Calculated properties

Formula, Symmetry, System, Theory, Calculated smallest direct gap [eV]
K2ZrBr5Cl, "I4mm, tetragonal", lattice parameters set to Rb2ZrBr5Cl values, DFT-HSE06, 3.939